Computed values

At the vdW-DF2 level, the (010) surface of Co₅CuAl₆ [Cmmm, no. 65] (12.1 Å slab) shows a computed Eg of 0.0 eV.
According to HSE12s, the (11-20) surface of RbAmO₂F₂ [R-3m, no. 166] (4.2 Å slab) has a computed Eg of 4.3 eV.
According to PBEsol, Ge_Tl in LaPdTl [P31m, no. 157] (sublattice concentration 1/9) has an average DOS within approximately ±0.4 eV of the Fermi level of 0.608 states/eV per atom.
According to r2SCAN, V_Ni⁰ (next to 9 Ni and 3 Sn) in Ni₅Sn [R32, no. 155] (24-atom cell, Ni-rich growth conditions) has a formation enthalpy of 0.6 eV.
According to mBEEF, the (11-20) surface of Cs₂SnHgBr₆ [R-3, no. 148] (12.0 Å slab) has an E_vac − E_CBM of 4.7 eV.
According to optPBE-vdW, TaNb₁₄Ir [Cmmm, no. 65] has an average DOS within approximately ±0.4 eV of the Fermi level of 1.187 states/eV per atom.
According to v2-sregTM, a (100) film of YPd2Si2 (about 8 Å thick) (remark: doubtful) has an average DOS within approximately ±0.2 eV of the Fermi level of 0.578 states/eV per atom.
According to PBEsol, a film, in (100) orientation, of TaWAu (thickness ~8 Å, Pt replacing the outermost Au atoms) has a mean distance to the closest neighbouring atom of 2.671 Å, a height difference Δz between the highest and lowest atoms of 6.644 Å and a nearest-neighbour distance from a substitution site to the rest of the slab of 2.562 Å.
According to LDA, V_W⁰ (next to 3 S and 3 Se) in a sheet of W₂SnS₄Se₂ (27-atom simulation cell) (remark: doubtful) has an ionization energy of 5.6 eV.
According to HSEsol, Ba₅SrTiO₈ [Immm, no. 71] has a computed Eg of 3.4 eV.
At the SCAN+rVV10 level, In₆GaP₆Sb [Cm, no. 8] shows a computed energy separation between the highest filled and lowest empty states of 0.000 eV.
According to LDA, the (100) surface of gamma-SrRh₂As₂ (6.0 Å slab) has an electron work function of 4.3 eV.
According to rev-vdW-DF2, the (110) surface of Ba₂IrPdIn₄ [Amm2, no. 38] (9.8 Å slab) has an electron work function of 3.4 eV.
At the PET-MAD-S 1.6 (machine-learned potential) level, Ti_Hf in HfNb₃WC₅ [R3m, no. 160] (sublattice concentration 1/4) (remark: doubtful: the cells may differ in a second way, such as a distortion that only some of them made, so their differences needn't come from the stated change) shows a ΔE_sub of 0.1 eV.
At the MS-PBEl level, the (110) surface of ordered W₀.₅Mo₀.₅Si [P4mm, no. 99] (6.7 Å slab) shows an electron work function of 4.4 eV.
At the PBEsol level, In₂MnZr₂S₆ [C2/m, no. 12] (remark: not the ground state) shows a bulk modulus B0 of 37 GPa.